loss of one H atom from adsorbed CH$_{3}$OH to the Ru(0001) surface, leaving CH$_{3}$O* and H*, at a chlorine precoverage of 5.9 atoms per nm², 1.02 nm² cell by harmonic transition-state theory on optB88-vdW//rev-vdW-DF2 (remark: the same calculation in rev-vdW-DF2 missed its lab check on clean surfaces' barriers) -> log10 of the forward rate coefficient in s⁻¹ at 200 °C 4.5, log10 of the forward rate coefficient in s⁻¹ at 300 °C 6.1, log10 of the forward rate coefficient in s⁻¹ at 400 °C 7.2, log10 of the site-normalized backward rate constant in s⁻¹ at unit coverages, 300 °C 6.2
the reaction CHCHCCHO* + O* → CHCHCCO* + OH* on Ir(100) by harmonic transition-state theory on r2SCAN+rVV10//rev-vdW-DF2 (remark: the same calculation in rev-vdW-DF2 missed its lab check on barriers) -> log10 of the forward rate constant in s⁻¹ at 200 °C, per site at unit coverages -2.9, log10 of the forward rate constant in s⁻¹ at 300 °C, per site at unit coverages 0.1, log10 of the forward rate constant in s⁻¹ at 400 °C, per site at unit coverages 2.3, log10 of the site-normalized backward rate constant in s⁻¹ at unit coverages, 300 °C 0.4
the reaction cyclo[CCCHCHCHCH]* → cyclo[CCCCHCHCH]* + H* on Rh(100) by harmonic transition-state theory on rev-vdW-DF2 (remark: this method missed its lab check on barriers) -> log10 of the forward rate coefficient in s⁻¹ at 200 °C -1.6, log10 of the forward rate coefficient in s⁻¹ at 300 °C 1.1, log10 of the forward rate coefficient in s⁻¹ at 400 °C 2.9, log10 of the site-normalized backward rate constant in s⁻¹ at unit coverages, 300 °C 9.5
reaction MoCp2Cl2* + Al(CH3)3* → MoCp2Cl* + Al(CH3)3Cl* on Mo(110) by harmonic transition-state theory on rev-vdW-DF2 (remark: this method missed its lab check on barriers; the barrier may be far too high, as the path may not begin at the reactant's lowest pose; only an estimate, as no saddle converged) -> log10 of the forward rate constant in s⁻¹ at 200 °C, per site at unit coverages 8.0, log10 of the forward rate constant in s⁻¹ at 300 °C, per site at unit coverages 8.9, log10 of the forward rate constant in s⁻¹ at 400 °C, per site at unit coverages 9.6
reaction Ru(tmm)(CO)3* → Ru(CO)3* + tmm* on Al-terminated RuAl(100) precovered with 6.2 CH3 per nm², 1.61 nm² cell, tmm: trimethylenemethane by harmonic transition-state theory on rev-vdW-DF2 (remark: this method missed its lab check on clean surfaces' barriers; a lower path may have been missed; DFT didn't follow the whole path; the saddle is mainly another motion than the bond's breaking; may be too fast, as any rise to the separated fragments isn't counted) -> log10 of the forward rate coefficient in s⁻¹ at 200 °C -3.7, log10 of the forward rate coefficient in s⁻¹ at 300 °C -1.1, log10 of the forward rate coefficient in s⁻¹ at 400 °C 0.8, log10(reaction probability per collision from the gas) at 300 °C, site blocking by the layer ignored -13.9
reaction Al(CH3CH(CH2)CH3)* + H* → Al* + CH3CH(CH3)CH3* on Al/Cu-terminated θ-CuAl2(101) by harmonic transition-state theory on rev-vdW-DF2 (remark: this method missed its lab check on barriers) -> log10 of the forward rate constant in s⁻¹ at 200 °C, per site at unit coverages -3.4, log10 of the forward rate constant in s⁻¹ at 300 °C, per site at unit coverages -0.5, log10 of the forward rate constant in s⁻¹ at 400 °C, per site at unit coverages 1.5, log10 of the site-normalized backward rate constant in s⁻¹ at unit coverages, 300 °C -1.7
the reaction Mo(PF3)6* → Mo(PF3)5* + PF3* on Si-terminated Mo5Si3(110) by harmonic transition-state theory on RPBE//rev-vdW-DF2 (remark: the reactant is unbound in this method, so this means little) -> log10 of the forward rate coefficient in s⁻¹ at 200 °C -3.6, log10 of the forward rate coefficient in s⁻¹ at 300 °C -0.6, log10 of the forward rate coefficient in s⁻¹ at 400 °C 1.4
the reaction Al(CH3)2Cl* → Al(CH3)Cl* + CH3* on Al/Ni-terminated NiAl(110) precovered with 3.2 CH2CHCH2 per nm², 0.94 nm² cell by harmonic transition-state theory on rev-vdW-DF2 (remark: this method missed its lab check on clean surfaces' barriers; the barrier may be too high, as the path starts above the reactants' lowest state; the saddle has no imaginary mode on a rigid slab; may be too fast, as any rise to the separated fragments isn't counted) -> log10 of the forward rate coefficient in s⁻¹ at 200 °C 5.1, log10 of the forward rate coefficient in s⁻¹ at 300 °C 6.4, log10 of the forward rate coefficient in s⁻¹ at 400 °C 7.2, log10(reaction probability per collision from the gas) at 300 °C, site blocking by the layer ignored -3.2
SiHCl$_{3}$* → SiCl$_{3}$* + H* on NiSi(111), Ni/Si termination, 1.9 OCH(CH3)CH2NMe2 per nm² precoverage, 1.54 nm² cell, dmap: 1-dimethylamino-2-propoxide by harmonic transition-state theory on RPBE//rev-vdW-DF2 (remark: the layer has a lower arrangement that the search missed; the barrier may be too low, as DFT didn't follow the whole path; may be too fast, as any rise to the separated fragments isn't counted; the reactant is unbound in this method, so this means little) -> log10 of the forward rate coefficient in s⁻¹ at 200 °C 2.4, log10 of the forward rate coefficient in s⁻¹ at 300 °C 4.2, log10 of the forward rate coefficient in s⁻¹ at 400 °C 5.5
reaction Ti(N(CH3)2)2Cl2* + H* → Ti(N(CH3)2)Cl2* + HN(CH3)2* on Si/Ti-terminated C54-TiSi2(131) (axes a < b < c) by harmonic transition-state theory on optB88-vdW//rev-vdW-DF2 (remark: the same calculation in rev-vdW-DF2 missed its lab check on barriers) -> log10 of the forward rate constant in s⁻¹ at 200 °C, per site at unit coverages 0.9, log10 of the forward rate constant in s⁻¹ at 300 °C, per site at unit coverages 3.2, log10 of the forward rate constant in s⁻¹ at 400 °C, per site at unit coverages 4.8, log10 of the site-normalized backward rate constant in s⁻¹ at unit coverages, 300 °C -7.2